{"compound": "Hg1 I2", "space_group": "P-3m1, #164", "method": "r2SCAN+rVV10", "magnetic moment per atom [μB/atom]": 0.00}